First-principles data

Sr$_{4}$Ti$_{3}$O$_{10}$ (I4/mmm), Sc$_{i}$ / DFT-r2SCAN / volume occupied by a single inserted Sc atom 18.4 Å3 / change in total cell magnetisation on addition of one scandium atom 2.11 μB